Computed values

formula  symmetry  case  method  result
orthorhombic MnCoSi  -  +3% biaxial strain in (001), no Poisson relaxation  GGA-PBEsol  mean nearest-neighbor separation 2.350 angstrom; shortest Si–X distance (X in the first shell) 2.265 angstrom; maximum first-shell Si–neighbour separation r_max 2.572 angstrom
Fe3Ir8  C2/m  +3.38% shear strain between [001] and [010]  GGA-PBEsol  mean nearest-neighbor separation 2.604 angstrom; shortest Fe–X distance (X in the first shell) 2.585 angstrom; maximum first-shell Fe–neighbour separation r_max 2.712 angstrom
MnFe2Pt2Pd5  #123  in the unit cell of MnFe2Pt2Ni5  r²SCAN  mean nearest-neighbor separation 2.524 angstrom; average of the 12 shortest interatomic distances from the Pd site 2.593 angstrom
TiVPtS6  Cm  on the lattice of TiVPtSe6  r²SCAN+D3(BJ)  mean nearest-neighbor separation 2.387 angstrom; average of the 3 shortest interatomic distances from the S site 2.429 angstrom
Cu2CoCrO4  #164  moments aligned ↑↑↓  GGA-PBEsol  mean nearest-neighbor separation 1.860 angstrom
MnNbS4  #10  in the unit cell of NbWS4  r²SCAN+D3(BJ)  mean nearest-neighbor separation 2.363 angstrom; average of the 6 shortest interatomic distances from the Mn site 2.350 angstrom
D019 Fe3Ge  #194  -3.6% biaxial strain in (0001), no Poisson relaxation  GGA-PBEsol  mean nearest-neighbor separation 2.415 angstrom; shortest Ge–X distance (X in the first shell) 2.438 angstrom; maximum first-shell Ge–neighbour separation r_max 2.515 angstrom
ordered Cs0.25Rb0.25Li0.5Br  #44  under +3.6% shear between [100] and [010]  r²SCAN  mean nearest-neighbor separation 2.780 angstrom; shortest Li–X distance (X in the first shell) 2.479 angstrom; maximum first-shell Li–neighbour separation r_max 2.612 angstrom
CuGaTeS  #9  +2% biaxial strain in (001), no Poisson relaxation  HSE  mean nearest-neighbor separation 2.422 angstrom; shortest Cu–X distance (X in the first shell) 2.365 angstrom; maximum first-shell Cu–neighbour separation r_max 2.656 angstrom
NaIn3P2Te2  P-4m2  on the lattice of AgIn3P2Te2  GGA-PBEsol  mean nearest-neighbor separation 2.620 angstrom; average of the 4 shortest interatomic distances from the Na site 2.873 angstrom
BaInP  #194  in the unit cell of BaAgP  GGA-PBEsol  mean nearest-neighbor separation 2.831 angstrom; average of the 3 shortest interatomic distances from the In site 2.557 angstrom
BaNiGe3  I4mm  on the lattice of BaPtGe3  r²SCAN  mean nearest-neighbor separation 2.685 angstrom; average of the 5 shortest interatomic distances from the Ni site 2.504 angstrom